Calculated properties

CrTi4NbN6 (P-3m1)
functional: LAK
total magnetic moment per atom: 0.19 Bohr magnetons per atom

Co2PdPtCu4 (P4mm), under biaxial strain of +1.5% in the (001) plane
functional: DFT (PBE)
total magnetic moment per atom: 0.48 Bohr magnetons per atom